AlGa4In3Sb8 in Pm | r2SCAN | volume 31.3 Å³ per atom
Cr2TaC in Cmmm | vdW-DF-C09 | density of states within about 0.2 eV of the Fermi level 0.899 states/eV per atom | mean Fermi velocity 2.299 10⁵ m/s
Pt9ScMg2 in R-3m | MS1 | density of states within about 0.4 eV of the Fermi level 0.626 states/eV per atom
CuNi2 in P2/m | PBEsol | magnetic moment 0.27 μB per atom
CrMnAl2 in P4/mmm | PBEsol | magnetic moment 0.78 μB per atom
W2MoS2Se2Te2 in P3m1, -1.5% biaxial strain in the (0001) plane | r2SCAN+D3(BJ) | strain normal to the (0001) plane 0.530 %
Ca6Eu in R-3, +1.2% biaxial strain in the (0001) plane | PBEsol | volume 40.7 Å³ per atom
CI3F3Si in C2/m, at 1.5 GPa | rVV10 | volume 24.9 Å³ per atom
SiF4 in C2/c | HSE06+D3 (remark: doubtful: two programs disagree under rVV10) | lattice constant a 9.001 Å | lattice constant b 4.424 Å | lattice constant c 8.483 Å
Hf2Rh2GaAl in P-6m2 | HSE06 | volume 16.6 Å³ per atom
Pd4AuDy in F-43m | HISS (remark: doubtful: the cell isn't fully relaxed) | volume 17.8 Å³ per atom
PbCr7 in I4/mmm, on the lattice of Cr7Ga | SevenNet-0 (machine-learned potential) | elastic constant C11 304.2 GPa | elastic constant C12 231.2 GPa | elastic constant C13 202.3 GPa | elastic constant C33 110.3 GPa | elastic constant C44 44.01 GPa